Computed values

| compound | case | method | remark | isotropic component of the aluminum-27 hyperfine interaction [MHz] | ²⁷Al anisotropic hyperfine constant b (A∥ = a + 2b) [MHz] |
|---|---|---|---|---|---|
| wurtzite aluminum nitride | Co substituting for Al (Co_Al), charge 0, spin 2, about Cs symmetry, nucleus: Al with 4 N at 1.88 to 1.90 Å, 3.09 Å from the atom with the most spin | r2SCAN on HSE06 geometries | the isotropic part lacks core polarization | 1.59 | 0.79 |